Simulation summary

Within HSE06 on r2SCAN geometries, an In atom (neighbours O at 2.09, 2.15, 2.18, 2.20, 2.25 and 2.26 Å; nearest metal Ga at 2.79 Å; 4.91 Å from the defect) at an O vacancy holding one H (charge 0; as H on metal; the missing O was bonded to 2 In and 1 Zn; nearest metals In at 1.9 Å, In at 2.3 Å, Zn at 2.4 Å, In at 3.2 Å and Zn at 3.3 Å) in low-density amorphous InGaZnO4 (5.53 g/cm³) (remark: a learned potential made the glass; this form is never the stable one in HSE06) is found to have a l = 0 component of the spin population in the atom's PAW augmentation sphere of 0.003 electrons, a p spin population ρp inside the atom's PAW sphere of 0.000 electrons and a net spin of d character in the atom's projector augmented-wave sphere of 0.001 electrons.